Within r²SCAN, of the electrons alone, at long wavelengths, Cs₂F₆LiTl (Fm-3m, cubic) is found to have a refractive index n of 1.580 and an optical birefringence of 0.000.
Within r²SCAN, of the electrons alone, at long wavelengths, Ba₂O₆SbSc (Fm-3m, cubic) is found to have a refractive index n of 2.050 and an optical birefringence of 0.000.